Computed values

r2SCAN+rVV10 predicts that the ligand transfer F* + HCl → Cl* + HF, which hands Cl to the added Zr atom (originally bonded to 6 F) on β-ZrF4(100) with one added ZrF4 unit (1.54 nm² cell) (remark: the saddle may be that of another motion) has a r(Cl-Zr) at the TS, bond formed of 2.64 Å, a r(H-F) at the TS, bond formed of 1.37 Å, a hydrogen-chlorine distance in the transition-state geometry, for the bond that breaks of 1.39 Å, a fluorine-zirconium distance in the transition-state geometry, for the bond that breaks of 2.00 Å and an ω_imag at the TS, lower bound on its absolute value of 22 cm^-1. HSE06 on r2SCAN geometries predicts that an O atom (bonded to 3 In and 1 Zn; 3.04 Å from the defect) at an O vacancy (charge 0; the missing O was bonded to 2 In and 1 Zn; nearest metals In at 1.3 Å, In at 2.2 Å, Zn at 2.8 Å, Ga at 3.2 Å and In at 3.5 Å) in non-crystalline In–Ga–Zn oxide with [In]:[Ga]:[Zn] = 3:1:1 (remark: such values missed their lab check; a learned potential made the glass; includes a lasting rearrangement of the glass) has a ¹⁷O NMR quadrupolar coupling parameter C_Q of -2.53 MHz. PBEsol on r2SCAN geometries gives substitutional B solute on the Ga site at a coherent (111) twin boundary in GaSb (No. 216) (a rotation twin, charge 0) (remark: not checked against measurements) a segregation energy at the site closest to the fault plane (negative = bound) of 0.030 eV and an E_seg at the most stable site near the fault, negative for binding of -0.014 eV. r2SCAN ΔSCF gives a vacancy–carbon defect pair (V_O–C_O) in monoclinic ZrO2 (No. 14) (charge 0, on the O site with 3 Zr at 2.05 to 2.16 Å and the O site with 4 Zr at 2.15 to 2.27 Å, atom: C with 4 Zr at 2.09 to 2.26 Å and 1 O at 2.71 Å, part of the defect) (remark: such values missed their lab check; less sure, as charge may have moved towards the hole) a C 1s core-level binding energy shift relative to interstitial C in charge state +4 of -11.19 eV and a final-state component of the C 1s CLS (vs. C_i with q = +4) of -1.65 eV. r²SCAN predicts that a single interstitial W atom in a-Ni60Nb40 (relaxed from the largest voids, mean over sites) (remark: not checked against measurements; a learned potential made the glass; other atoms move most in some hops) has a dissolution energy at the saddle point of the lowest-barrier hop, relative to bulk W of 2.71 eV. scalar-relativistic MP2 gives a pair of neutral Cl and Nb atoms in vacuum (lowest electronic state found, relative to the separate atoms) (remark: not checked against measurements) a two-body interaction energy at 0.8 Å separation of 293.6 eV, a two-body interaction energy at 0.9 Å separation of 186.6 eV, a two-body interaction energy at 1 Å separation of 117.2 eV, a two-body interaction energy at 1.1 Å separation of 75.31 eV, a two-body interaction energy at 1.2 Å separation of 49.09 eV and a two-body interaction energy at 1.3 Å separation of 30.62 eV. RPBE//r2SCAN+rVV10 predicts that the etch step *RuF3 + *F → RuF4(g) (the Ru is an adatom, and takes F from the terrace) on Ru(0001) with a terrace F coverage of 8.9 nm⁻² (1.01 nm² cell) (remark: not checked against measurements; the open-shell product is less sure; the path was followed in a higher electronic state) has an overall barrier including desorption (largest rise from any state to a later one) of 1.25 eV. HISS predicts that DB_N (Si–N–Si site) in the vicinity of the SiO2-on-Si3N4 interface (0.4 Å into the amorphous Si3N4 from interface 1) (remark: one site in one model; shallow levels aren't counted) has a q(EF = E_VBM), a-Si3N4 of 0.00 e and a q at EF = E_CBM of amorphous Si3N4 of -1 e.